crystal	space group	case	functional	remark	result
tetragonal Sc2Rh4Pt2B	I4/mmm	Al_B center, 1 of 4 replaced	DFT-PBEsol	-	density of states within about 0.4 eV of the Fermi level 0.665 states/eV per atom
cubic Ti4Co7Si6	Im-3m	neutral V_Si center, pure-element reservoirs, 34-atom supercell	DFT-r2SCAN	-	formation energy 3.28 eV
tetragonal Mg2CdHgSe4	I-42m	Bi_Hg center, 1 of 4 replaced	AM05	doubtful: it includes the strain energy of another functional's geometry	substitution energy 1.29 eV
monoclinic BaSr5O6	C2/m	-	DFT-HSE06	-	volume 17.9 Å³ per atom
tetragonal TaVSi2As2	P4mm	Zr_V center, 1 of 4 replaced	SCAN+rVV10	-	density of states within about 0.4 eV of the Fermi level 0.256 states/eV per atom
rhombohedral Y8SnSb3Te4	R-3m	neutral Te_Sb center, 32 atoms/cell	DFT-PBEsol	-	density of states within about 0.4 eV of the Fermi level 0.379 states/eV per atom
La3InO3	C2/m	neutral C interstitial, 28-atom cell	DFT-r2SCAN	-	largest shift of a host atom 0.145 Å
sanmartinite (zinc tungsten oxide)	-	Sn_Zn center, 1 of 4 replaced	PBEsol0	doubtful	theoretical widest gap near the Fermi level 2.720 eV